Computed values

* Ag$_{3}$Ba (Pnma): DFT (r2SCAN) enthalpy of formation -0.20 eV per atom
* Cu$_{3}$GeRh$_{4}$ (I4/mmm): DFT (r2SCAN) d ln M/d ln V 2.70, bulk modulus 214 GPa